DFT results

When the Cl_{O} defect (site 3 of 3) in thortveitite-type indium digermanate (substitution level 1/21) is calculated with r2SCAN, the length of lattice vector a is 6.591 Å, the b-axis lattice constant is 9.020 Å, the c is 5.035 Å, the mean distance between the dopant and the closest atom is 2.205 Å and the relative change in volume per atom is 2.888 %.
We ran LDA on α-cristobalite silicon(IV) oxide (P4_12_12) and found that its length of lattice vector a is 4.921 Å and its c is 6.819 Å. Experiment gives SiO2 (P41212) a = 4.97, c = 6.92 Å (α cristobalite).